First-principles data

Calculations on an Al atom (bonded to 1 F at 1.90 Å and 8 Ti at 2.65 to 3.16 Å; bonded to the added F; 4.1 Å into the electrode from the electrode's outer plane) at interstitial F (4.1 Å into the electrode from the electrode's outer plane) in a stack of monoclinic HfO2(001) between Ti3AlC(001) electrodes with r2SCAN ΔSCF (remark: atoms' shifts narrowly missed their lab check; one small model of the interface; the stack's own moments are left out; the frozen core made Al's shifts 12% off in test molecules) yield an Al 2p core-level shift relative to the same atom in the defect-free structure of 0.82 eV.

Calculations on an Al atom (bonded to 5 O at 1.80 to 2.00 Å; 2.6 Å from the defect's centre; 3.3 Å into the amorphous Al2O3 from the interface) at an O vacancy (charge +2; 3.1 Å into the amorphous Al2O3 from the interface) in a stack of a-HfO2 on a-Al2O3 with r2SCAN ΔSCF on HSE06 geometries (remark: atoms' shifts narrowly missed their lab check; one small model of the interface; atoms move off their sites; the defect has rebonded away from its first site; the frozen core made Al's shifts 12% off in test molecules) yield an Al 2p core-level shift relative to the same atom in the defect-free structure of 1.23 eV.